DFT results

According to DFT-r2SCAN, tetragonal ZnAl2Ba3 in P4/mmm has a ΔEf of -0.09 eV/atom.

According to r2SCAN+D3(BJ), BaCuAuF6 in C2 has a ΔEf of -2.32 eV/atom.

At the WC level, trigonal MgBa2F6 in P-3m1 shows a ΔEf of -3.73 eV/atom.

At the DFT (LDA) level, Ba2LaRuO6 in P-1 (remark: not the ground state; doubtful: it includes the strain energy of another functional's geometry) shows a ΔEf of -2.75 eV/atom.

According to r2SCAN+SOC, YPtZnAl2 in I4mm has a ΔEf of -0.84 eV/atom.

At the DFT-r2SCAN level, tetragonal CdMg4S5 in I-4m2 shows a ΔEf of -1.50 eV/atom.

At the DFT-HSE06 level, orthorhombic AgMg2Eu in Cmcm shows a ΔEf of -0.21 eV/atom.

According to optB88-vdW, tetragonal NiCuSrP2 in I-4m2 has a ΔEf of -0.70 eV/atom.

According to MACE-MPA-0 (machine-learned potential), monoclinic Cu2MgSiOTe3 in Cm has a ΔEf of -0.59 eV/atom.

At the DFT-PBEsol level, orthorhombic Cu6Sc3In2Mg in Immm shows a ΔEf of -0.30 eV/atom.

At the MS0 level, tetragonal PbLi2GeS4 in I-42m shows a ΔEf of -0.90 eV/atom.

At the DFT-PBEsol level, cubic GaInMn6C2 in Fm-3m shows a ΔEf of -0.10 eV/atom.

According to DFT (LDA), orthorhombic Ga3SbNAs3 in Amm2 (remark: doubtful: it includes the strain energy of another functional's geometry) has a ΔEf of 0.04 eV/atom.

At the MACE-MPA-0 (machine-learned potential) level, orthorhombic AlInBa2O5 in Imma shows a ΔEf of -2.65 eV/atom.

At the DFT-PBEsol level, orthorhombic Zn2Cd3Se2Te3 in Imm2 shows a ΔEf of -0.45 eV/atom.

According to SevenNet-l3i5 (machine-learned potential), Ta4Cr3 in P6/mmm has a ΔEf of -0.07 eV/atom.

According to DFT (LDA), trigonal RhLiAgNaH6 in P3m1 has a ΔEf of -0.31 eV/atom.

According to DFT-PBEsol, cubic AuPdNb6 in Pm-3 has a ΔEf of -0.15 eV/atom.

At the r2SCAN+SOC level, cubic InAl3Se4 in Pm-3m shows a ΔEf of -0.41 eV/atom.

According to RPA@r2SCAN, orthorhombic Al3ZnRu2 in Cmmm has a ΔEf of -0.52 eV/atom.

According to PET-OMAD-S+D3(BJ) (machine-learned potential), orthorhombic Zn2MgSeTe2 in Imm2 has a ΔEf of -0.57 eV/atom.

According to DFT-HSE06, Mg4HgZnO6 in P-3m1 has a ΔEf of -2.10 eV/atom.

At the rMS-RPBEl level, CaMgGe in P63mc (remark: doubtful: it includes the strain energy of another functional's geometry) shows a ΔEf of -0.45 eV/atom.

According to r2SCAN+SOC, rhombohedral Al3Cu3Ag2 in R32 has a ΔEf of -0.04 eV/atom.